Simulation summary

When a (100) superlattice of anatase TiO2 and GeO2 (2 and 1 cation planes in turn, stress-free) is calculated with HSE06 on r2SCAN+rVV10 geometries (remark: not checked against measurements), the energy relative to 0.667 anatase TiO2 + 0.333 rutile GeO2 is 101.0 meV per formula unit.